At the transition-state theory on CCSD(T)//ωB97M-V level, the gas-phase reaction RhCl(PF3)2 + H2 → RhH(PF3)2 + HCl (remark: not checked against measurements; the saddle lies below the separated products; oxidative addition wasn't searched) shows a log10 of the effective first-order rate constant in s⁻¹ for 100 Pa of coreactant at 200 °C of -1.0, a log10 of the effective first-order rate constant in s⁻¹ for 100 Pa of coreactant at 300 °C of 0.7 and a log10 of the effective first-order rate constant in s⁻¹ for 100 Pa of coreactant at 400 °C of 1.9.
At the transition-state theory on CCSD(T)//PBE0-D3(BJ) level, the gas-phase reaction AlMeCl2 + H2O → AlCl2(OH) + CH4 (remark: not checked against measurements; the reactants first form a complex; the barrier from the reactants' complex may be much higher) shows a log10 of the effective first-order rate constant in s⁻¹ for 100 Pa of coreactant at 200 °C of 2.4, a log10 of the effective first-order rate constant in s⁻¹ for 100 Pa of coreactant at 300 °C of 2.4 and a log10 of the effective first-order rate constant in s⁻¹ for 100 Pa of coreactant at 400 °C of 2.4.